| crystal | symmetry | functional | result |
|---|---|---|---|
| CsAuAl2Te4 | C2/c | r2SCAN | mass density 4.61 g/cm^3; decomposition energy ΔE_d (compound minus competing phases) 70 meV atom⁻¹; cohesive energy 3.18 eV per atom |
| AcGaN2 | P212121 | HSE06 | theoretical smallest direct gap 3.07 eV |